[PBEsol] C1 Mg1 Pb1 Se1(112̄0) surface (#160), film 5.9 angstroms in thickness (remark: doubtful: the cells may differ in a second way, such as a distortion that only some of them made, so their differences needn't come from the stated change): ionisation energy = 4.39 eV
[PBEsol] hexagonal ZnTe(112̄0) surface (#186), film 6.4 angstroms in thickness: ionisation energy = 5.47 eV [experiment: ZnTe (F-43m): ionisation energy = 5.79 eV]
[HSE06@PBE] alpha-quartz SiO2 (P3221), (0001) surface, 5.5 Å film: ionisation energy = 9.64 eV [experiment: SiO2 (amorphous): ionisation energy = 9.4 eV]
[r2SCAN] Bi3 Sb1 Se1 Te5, neutral Te vacancy (site 5 of 5) in a sheet, 20-atom host supercell (remark: doubtful): ionisation energy = 5.12 eV